Simulation summary

At the RPBE against the same mixture level, AlBN2 (P21/c) (compare: mixture) shows a RPBE energy relative to the mixture of competing phases of 172 meV/atom.